Computed values

Formula, Symmetry, measured, Functional, ΔEf [eV per atom]
MgInSi2Te6, R3, -, r²SCAN+rVV10, -0.33
KGd3O2NI3, Fmmm, -, r²SCAN+rVV10, -2.46
NaAg3O4, Pm-3n, -, hybrid DFT (HSE06), -0.19
LiSi2N3, Cc, -, DFT (r2SCAN), -1.26
cubic PrRhTe, #216, -, r²SCAN+rVV10, -1.21
orthorhombic ZnBeSe2, #31, -, HSEsol, -0.88
tetragonal RbBa4Nb13O22, #129, -, DFT (r2SCAN), -2.70
YAcGaN3, C2/c, -, r²SCAN+rVV10, -1.31
hexagonal Nb16Sn5C12, #187, -, DFT (r2SCAN), -0.55
monoclinic LiLaAg15Ga8Al7Se32, #3, -, HSEsol, -0.71
monoclinic Ti9C6Sb2Cl4, #12, -, DFT (r2SCAN), -1.05
BeCN2, Pna21, -, DFT (r2SCAN), -0.47
LaRu2Si, Pnma, -, r²SCAN+rVV10, -0.42
CsCu2TaS4, C2/m, -, hybrid DFT (HSE06), -0.89
tetragonal Y2AsO2, #136, -, DFT (r2SCAN), -2.97
trigonal Li2Sr2Mg2SiTeSe2, #164, -, DFT (r2SCAN), -1.32
orthorhombic Mo2P, #62, -, DFT (r2SCAN), -0.31
rhombohedral Ag4ScSn3Te8, #166, -, DFT (r2SCAN), -0.36
Ti2AuC MAX phase, -, -, DFT-PBEsol, -0.70
tetragonal Ti3Ge, #86, -, DFT (r2SCAN), -0.50
Fe4SnSe9, P-1, -, r²SCAN+rVV10, -0.33
triclinic MgNiZrTi3O10, #2, -, hybrid DFT (HSE06), -2.98
monoclinic InTe, #10, "InTe (I4/mcm): formation enthalpy = -17.2 kcal/mol, or -0.373 eV/atom (298 K)", r²SCAN+rVV10, -0.43
tetragonal Ba31O30(OH)Br, #107, -, DFT (r2SCAN), -2.70
orthorhombic Nb2GeB3, #63, -, DFT (r2SCAN), -0.59
trigonal GeAsS3Cl, #147, -, HSE06+D3, -0.42
Ge2Se3S, P42/nmc, -, r²SCAN+rVV10, -0.28
monoclinic In23MoAs7Te24Se, #8, -, r²SCAN+rVV10, -0.35
triclinic ordered CuW0.5Mo0.5O4, #2, -, DFT-PBEsol, -1.56
tetragonal Sc3Cu5, #123, -, DFT (r2SCAN), -0.24
Pt4Pb, P4/m, -, DFT-PBEsol, -0.02
monoclinic TiO(OH)2, #14, -, DFT (r2SCAN), -2.14